{"formula": "WMoSe₄ (tungsten molybdenum selenide)", "sg": "P6̄m2", "xc": "r2SCAN+rVV10", "ΔEf [eV/atom]": -0.68}
{"formula": "BiGeTe₃", "sg": "Cmc2₁", "case": "temperature: 900, bands: hse06, doping: 20", "xc": "Boltzmann transport in two models of scattering (r2SCAN's bands fitted to HSE06's, with spin-orbit coupling)", "two-signed thermoelectric power at T = 900 K [μV K⁻¹]": 0.0}
{"formula": "Ca₂Nd₂TeSe₃", "sg": "I4/mmm", "xc": "r2SCAN", "volumetric mass density [g/cm3]": 5.44, "energy above the lowest-energy combination of other phases [meV per atom]": 69, "total density of states (TDOS) at EF [per eV per atom]": 0.31}
{"formula": "Os4GaSi3", "sg": "P4/mmm", "case": "(110) surface", "xc": "PBEsol", "surface formation energy [J m-2]": 2.12}
{"formula": "Cs3BiTe3", "sg": "Pnma", "case": "(111) surface", "xc": "r2SCAN+rVV10", "IP [eV]": 3.86}
{"formula": "Ta2In2CS2", "sg": "R-3m", "case": "(0001) surface", "xc": "r2SCAN+rVV10", "surface formation energy [J m-2]": 0.46}
{"formula": "orthorhombic plumbous oxide", "xc": "a learned potential", "MLIP-relaxed energy of the most stable alternative polymorph from a structure search relative to the MLIP-relaxed crystal [meV per atom]": -4}
{"formula": "PrAu2Al3", "sg": "P6/mmm", "xc": "r2SCAN", "volume per atom [Å³ per atom]": 19.4}
{"formula": "GaAl(BO3)2", "sg": "R-3", "xc": "r2SCAN", "ΔEf [eV/atom]": -2.65}
{"formula": "tricalcium tungstate (Ca₃WO₆)", "sg": "P2₁/c", "xc": "r2SCAN+U", "rigidity modulus [GPa]": 70, "E [GPa]": 178}
{"formula": "AgAlGeSe₄", "sg": "I4̄", "xc": "r2SCAN+rVV10", "ΔEf [eV/atom]": -0.54}
{"formula": "TiWC₂ (titanium tungsten carbide)", "sg": "R3̄m", "case": "(101̄4) slab", "xc": "r2SCAN", "surface formation energy [J m-2]": 1.49}